With OFR2, we obtain for MoNi2 (Fd-3m) an enthalpy of formation of -0.02 eV/atom.
Calculations on CrNbWN3 (chromium niobium tungsten nitride) (No. 156) with RPA@r2SCAN (remark: not the ground state; doubtful) yield an enthalpy of formation of -0.59 eV/atom.
With rSCAN, we obtain for intermetallic TaMoGa (No. 107) an enthalpy of formation of -0.23 eV/atom.
With PBEsol, we obtain for CoTiNi2N (cobalt titanium nickel nitride) (No. 123) (remark: doubtful) an enthalpy of formation of -0.18 eV/atom.
With r2SCAN, we obtain for CaRuCoAs2 (calcium ruthenium cobalt arsenide) (No. 119) an enthalpy of formation of -0.64 eV/atom.
With vdW-DF3-opt2, we obtain for Cs2TeCl4I2 (No. 87) (remark: doubtful: it includes the strain energy of another functional's geometry) an enthalpy of formation of -1.40 eV/atom.
With AM05, we obtain for In3SiCN3 (Pm) (remark: doubtful: it includes the strain energy of another functional's geometry) an enthalpy of formation of -0.13 eV/atom.
Calculations on intermetallic RuCu (No. 129) with TM (remark: doubtful: the cell isn't fully relaxed) yield an enthalpy of formation of 0.16 eV/atom.